{"formula": "Ga5N2PAs2", "sg": "R3m", "case": "S at the As position (SAs) (site 2 of 2), 1 in every 8 substituted", "xc": "MACE-MPA-0 (machine-learned potential)", "substitution energy E_sub [eV]": -0.8}
{"formula": "AlWTa2", "sg": "P4/mmm", "case": "Ge at the Al position (GeAl), 1 in every 8 substituted", "xc": "vdW-DF3-opt1", "substitution energy E_sub [eV]": 0.1}
{"formula": "Ga3In4ScN8", "sg": "Cm", "case": "Cd at the In position (CdIn) (site 2 of 4), 1 in every 8 substituted", "xc": "HSE", "remark": "doubtful: it includes the strain energy of another functional's geometry", "substitution energy E_sub [eV]": 2.8}
{"formula": "monoclinic distrontium silicate", "case": "Rh at the Sr position (RhSr) (17-fold site), 1 in every 8 substituted", "xc": "TPSS", "remark": "doubtful: it includes the strain energy of another functional's geometry", "substitution energy E_sub [eV]": 8.2}
{"formula": "TaCo2Al", "sg": "Fm-3m", "case": "Ni substituting for Co, 1 in 16", "xc": "BEEF-vdW", "remark": "doubtful: it includes the strain energy of another functional's geometry", "substitution energy E_sub [eV]": 0.3}
{"formula": "CuRhHf4", "sg": "P4/mmm", "case": "Fe at the Cu position (FeCu), 1 in every 4 substituted", "xc": "HSE", "substitution energy E_sub [eV]": 1.3}
{"formula": "Ga5Mg6N", "sg": "R-3c", "case": "Si at the Ga position (SiGa) (10-fold site), 1 in every 10 substituted", "xc": "r²SCAN", "substitution energy E_sub [eV]": 0.7}
{"formula": "SnSb2Te4", "sg": "R-3m", "case": "S at the Te position (STe) (3-fold site), 1 in every 16 substituted", "xc": "HSE", "remark": "doubtful: it includes the strain energy of another functional's geometry", "substitution energy E_sub [eV]": 0.2}
{"formula": "Li2Ba2SbBi", "sg": "P-6m2", "case": "Se at the Bi position (SeBi), 1 in every 4 substituted", "xc": "rev-vdW-DF2", "substitution energy E_sub [eV]": -1.0}
{"formula": "Ga3RhSc3Si2", "sg": "P31m", "case": "Zr at the Sc position (ZrSc), 1 in every 9 substituted", "xc": "MACE-MPA-0 (machine-learned potential)", "substitution energy E_sub [eV]": 0.1}
{"formula": "6R-tantalum disulphide", "case": "Pt at the Ta position (PtTa) (site 1 of 2), 1 in every 8 substituted", "xc": "mBEEF", "remark": "doubtful: it includes the strain energy of another functional's geometry", "substitution energy E_sub [eV]": 2.9}
{"formula": "CdPSe2S", "case": "Sb at the Se position (SbSe) in a sheet, 1 in every 12 substituted", "xc": "LDA", "remark": "doubtful", "substitution energy E_sub [eV]": 1.4}
{"formula": "Cu3N", "sg": "Pm-3m", "case": "Sb substituting for Cu, 1 in 24", "xc": "r²SCAN", "remark": "doubtful", "substitution energy E_sub [eV]": 1.6}
{"formula": "HfTi5N5", "sg": "C2/m", "case": "Nb substituting for Hf, 1 in 4", "xc": "GGA-PBEsol", "substitution energy E_sub [eV]": 1.1}
{"formula": "copper germanium sulphide", "sg": "Imm2", "case": "As at the S position (AsS) (next to 3 Cu and 1 Ge), 1 in every 15 substituted", "xc": "GGA-PBEsol", "substitution energy E_sub [eV]": 1.3}
{"formula": "CoZr3Si3", "sg": "C2/m", "case": "Mo at the Zr position (MoZr) (7-fold site), 1 in every 18 substituted", "xc": "GGA-PBEsol", "substitution energy E_sub [eV]": 1.8}
{"formula": "PoSbI", "sg": "C2/m", "case": "Si at the Sb position (SiSb), 1 in every 12 substituted", "xc": "PET-MAD-S 1.6 (machine-learned potential)", "remark": "doubtful: it includes the strain energy of another functional's geometry", "substitution energy E_sub [eV]": 1.4}
{"formula": "Sn4GeSi7", "sg": "P1", "case": "Ga at the Sn position (GaSn) (site 2 of 4), 1 in every 12 substituted", "xc": "r²SCAN", "substitution energy E_sub [eV]": -0.4}
{"formula": "stannite copper zinc tin selenide", "case": "Sb at the Sn position (SbSn), 1 in every 4 substituted", "xc": "optPBE-vdW", "substitution energy E_sub [eV]": 0.9}
{"formula": "NiMnN2", "sg": "I-42d", "case": "Mg at the Ni position (MgNi), 1 in every 8 substituted", "xc": "r²SCAN", "substitution energy E_sub [eV]": -1.5}
{"formula": "Al4Mg8Ba", "sg": "I4/mmm", "case": "Cd at the Mg position (CdMg) (10-fold site), 1 in every 32 substituted", "xc": "r²SCAN", "substitution energy E_sub [eV]": -0.1}
{"formula": "Bi2In2Ca", "sg": "P63/mmc", "case": "Mg at the Ca position (MgCa), 1 in every 6 substituted", "xc": "PET-OMat-S (machine-learned potential)", "substitution energy E_sub [eV]": 1.5}
{"formula": "Ge5Si", "sg": "P-1", "case": "Al at the Ge position (AlGe) (site 5 of 5), 1 in every 20 substituted", "xc": "GGA-PBEsol", "substitution energy E_sub [eV]": 0.5}
{"formula": "Cd4Mg2Se5Te", "sg": "P1", "case": "As at the Se position (AsSe) (site 5 of 5), 1 in every 20 substituted", "xc": "MACE-MPA-0 (machine-learned potential)", "substitution energy E_sub [eV]": 1.4}
{"formula": "GaAl3Sb4", "sg": "Cc", "case": "Mg substituting for Al (site 1 of 3), 1 in 12", "xc": "r²SCAN", "substitution energy E_sub [eV]": 0.4}
{"formula": "ZnPdLa2", "sg": "P21/m", "case": "Al at the Zn position (AlZn), 1 in every 8 substituted", "xc": "r²SCAN", "substitution energy E_sub [eV]": 0.0}
{"formula": "SnGeSeTe", "sg": "Cm", "case": "P at the Se position (PSe), 1 in every 9 substituted", "xc": "optPBE-vdW", "remark": "doubtful: it includes the strain energy of another functional's geometry", "substitution energy E_sub [eV]": 1.1}
{"formula": "Co8Nb2TaTi", "sg": "P3m1", "case": "Pt at the Co position (PtCo) (site 4 of 4), 1 in every 24 substituted", "xc": "r²SCAN", "remark": "doubtful", "substitution energy E_sub [eV]": -0.7}
{"formula": "Ni4La2GeP3", "sg": "Cmm2", "case": "Sb at the P position (SbP) (site 3 of 3), 1 in every 9 substituted", "xc": "AM05", "remark": "doubtful: it includes the strain energy of another functional's geometry", "substitution energy E_sub [eV]": 0.9}
{"formula": "Ni2SbTe3", "sg": "P-3m1", "case": "Mn substituting for Ni (next to 6 Te), 1 in 12", "xc": "HSE", "remark": "doubtful: the cells may be in different spin or electronic states, so their differences needn't come from the stated change", "substitution energy E_sub [eV]": -0.5}
{"formula": "MnMoTa2", "sg": "P4/mmm", "case": "Nb at the Ta position (NbTa), 1 in every 16 substituted", "xc": "r2SCAN+SOC", "substitution energy E_sub [eV]": 0.2}
{"formula": "Cd4GeSe6", "sg": "Cc", "case": "In at the Cd position (InCd) (site 2 of 4), 1 in every 16 substituted", "xc": "HSE", "remark": "doubtful: it includes the strain energy of another functional's geometry", "substitution energy E_sub [eV]": 0.9}